PW91 predicts that a sheet of In2TeSe [R3m] (1 layer) (remark: doubtful) has an ionisation energy of 5.4 eV.

DFT-HSE06 gives ScIn₂AlO₆ [#146] a calculated largest gap near EF of 4.504 eV and a calculated occupied-unoccupied gap of 4.504 eV.

DFT-r2SCAN predicts that W₃O₈ [#65] (remark: doubtful: it includes the strain energy of another functional's geometry) has a heat of formation of -2.2 eV atom⁻¹. Experimentally, W3O8 (phase not stated) has a formation enthalpy of -2270 kJ/mol.

DFT-PBEsol predicts that ordered Sc₀.₅Ga₀.₅N (112̄0) [#156] (t_film = 6.7 Å) has a surface energy γ of 1.5 J/m2.

SCAN gives GeSi₅ (100) [#44] (7.8 Å slab, dangling bonds saturated with H) a calculated band gap of 1.5 eV.

DFT-PBE predicts that MgNi₂Sn [#225] has a N(E) within ~0.2 eV of EF of 0.514 states/eV per atom and an average band velocity magnitude at EF of 6.399 10⁵ m/s.

SCAN gives Ge7Si [R3] (remark: doubtful) a N(E) within ~0.4 eV of EF of 0.157 states/eV per atom.

RPBE predicts that Cu₂HfP₂ (0001) [#164] (t_film = 12.1 Å) (remark: doubtful: it includes the strain energy of another functional's geometry) has a surface energy γ of 0.5 J/m2.

DFT-PBEsol gives C₂Si (112̄0) [#156] (t_film = 8.8 Å) a surface energy γ of 2.2 J/m2.

DFT-HSE06 gives the (110) facet of aluminium arsenide (AlAs) (t_film = 16.2 Å) a calculated band gap of 1.7 eV. As measured, bulk AlAs (zinc blende, F-43m) has a band gap of 2.15 eV (300 K, indirect).

DFT-PBEsol predicts that HfTaNbC₃ (010) [#44] (t_film = 9.0 Å) has a surface energy γ of 1.8 J/m2.

PBE0@PBE gives a sheet of SnGe3I8 [R-3m] (2 layers) an E_vac − E_CBM of 3.3 eV.

DFT-PBE gives a neutral Sn vacancy defect in GeSiCSn [#160] (calculated in a cell of 28 atoms) a N(E) within ~0.4 eV of EF of 0.251 states/eV per atom.

WC gives alpha-quartz silicon dioxide (0001) (t_film = 7.3 Å) an ionisation energy of 8.6 eV. As measured, SiO2 (amorphous) has an ionisation energy of 9.4 eV.

DFT-PBE predicts that substitutional Bi on the Te site (next to 3 In and 3 Sb) in a sheet of InSbTe₃ (1 in every 12 substituted) has a lattice constant a of 4.319 angstrom, a lattice parameter b of 7.373 angstrom, a vertical height h between the lowest and highest atoms of 7.451 angstrom, an average of the 6 shortest interatomic distances from the doping site of 3.188 angstrom and a change in the in-plane area per atom of -0.191 %.

WC predicts that CaCoNiAs₂ (100) [#119] (t_film = 4.0 Å) (remark: doubtful: it includes the strain energy of another functional's geometry) has a surface energy γ of 1.2 J/m2.